Task: estimate the PBEsol+SOC result for Ti2CrGa2 [P4/mbm].
Answer: density of states within about 0.4 eV of the Fermi level 0.877 states/eV per atom, largest spin moment on one atom 2.159 μB and largest orbital moment on one atom, in size 0.017 μB